First-principles data

Within r²SCAN, a neutral vacant P site (Va_{P}) (site 1 of 3) in La2MnIr3P4 (lanthanum manganese iridium phosphide) (No. 115) (30 atoms per supercell) is found to have a density of states within about 0.4 eV of the Fermi level of 0.437 states/eV per atom, a spin polarisation near the Fermi level of 6.40 %, a net spin moment of the cell of 10.47 μB and a largest spin moment on one atom of 3.633 μB.
Within HSE12, IrPtSi (iridium platinum silicide) (No. 129) is found to have a density of states within about 0.4 eV of the Fermi level of 0.272 states/eV per atom.